Simulation summary

compound; space group; case; functional; remark; result
C8H20AsLiO4; C2/c, #15; at 3 GPa; mTASK; -; net magnetization 0.1 Bohr magnetons per atom
BaSiCl6; Fm-3m, #225; -; PBEsol+D3; doubtful: it includes the strain energy of another functional's geometry; ΔH_f -1.6 eV atom⁻¹